Simulation summary

## hexagonal perovskite Ba5Nb4O15
DFT-r2SCAN results
mean linear thermal expansivity at 100 K: 8.9 ppm/°C
mean linear thermal expansivity at 200 K: 11.8 ppm/°C
mean linear thermal expansivity at 300 K: 12.9 ppm/°C
mean linear thermal expansivity at 400 K: 13.4 ppm/°C
mean linear thermal expansivity at 500 K: 13.7 ppm/°C
mean linear thermal expansivity at 700 K: 14.0 ppm/°C

## orthorhombic YF3
DFT-r2SCAN results
mean linear thermal expansivity at 100 K: 7.3 ppm/°C
mean linear thermal expansivity at 200 K: 12.7 ppm/°C
mean linear thermal expansivity at 300 K: 14.8 ppm/°C
mean linear thermal expansivity at 400 K: 15.6 ppm/°C
mean linear thermal expansivity at 500 K: 16.1 ppm/°C